Simulation summary

* Pb4HgF10 (R-3m): r²SCAN formation energy from the elements -2.4 eV per atom
* Ga5Pt2La4 (P2/m, #10): r²SCAN formation energy from the elements -0.8 eV per atom
* Sc2MgGeC (P4/mmm): r²SCAN formation energy from the elements -0.7 eV per atom
* PbLiKF4 (P2_1/m, #11): r²SCAN formation energy from the elements -2.8 eV per atom
* Zn15Fe (P-6m2, #187): r²SCAN formation energy from the elements 0.0 eV per atom
* VTa2S6 (C2/m, #12): r²SCAN+rVV10 formation energy from the elements -1.2 eV per atom
* V2P3O12 (P-1, #2): r²SCAN+U formation energy from the elements -2.4 eV per atom
* Pt2Hf (Cmcm, #63): r²SCAN formation energy from the elements -1.1 eV per atom
* CsNbSeS2 (P-1): r²SCAN+rVV10 formation energy from the elements -1.2 eV per atom
* PtCoSb6 (C2/m, #12): r²SCAN+rVV10 formation energy from the elements -0.2 eV per atom
* Au3Rb6BrCl2 (C2/m, #12): r²SCAN+rVV10 formation energy from the elements -1.2 eV per atom
* Tl3K2RbI6 (C2/m, #12): r²SCAN+rVV10 formation energy from the elements -1.2 eV per atom
* Fr3LaNb2O8 (P-3m1): r²SCAN formation energy from the elements -2.8 eV per atom
* Ga2CuKCl8 (P-3, #147): r²SCAN+rVV10 formation energy from the elements -1.4 eV per atom
* Cu2Mg5Sr (Immm, #71): r²SCAN formation energy from the elements -0.1 eV per atom
* Ce5Na3Cl18 (P-6, #174): r²SCAN+U formation energy from the elements -2.6 eV per atom
* Y2CuGeBi (P63/mmc): r²SCAN formation energy from the elements -0.9 eV per atom
* PuMgKBr6 (P-31c, #163): r²SCAN+rVV10 formation energy from the elements -1.9 eV per atom
* GaY3 (I-4, #82): r²SCAN formation energy from the elements -0.3 eV per atom
* Fe6DyGe6 (Cmcm, #63): r²SCAN formation energy from the elements -0.2 eV per atom
* Pt8Sr3Ge (R3m, #160): r²SCAN formation energy from the elements -0.8 eV per atom
* BaPuCl5 (C2/c): r²SCAN+U formation energy from the elements -2.6 eV per atom
* Ta2Ti4Ge5 (Ibam, #72): r²SCAN formation energy from the elements -0.6 eV per atom
* NiGdCsS3 (P2_1/m, #11): r²SCAN+rVV10 formation energy from the elements -1.5 eV per atom